Simulation summary

GGA-PBEsol gives Pt_3/(2×1)-O/W(110) (θ_O = 0.5 ML, O at 3-fold hollow sites) (lowest form found, unreacted with the surface) (remark: the same calculation in r2SCAN+rVV10 missed its lab check; rests on an intact structure that is metastable against reacting with the surface; the program warned about an electronic state) a binding energy per atom against free atoms (positive if bound) of 6.22 eV.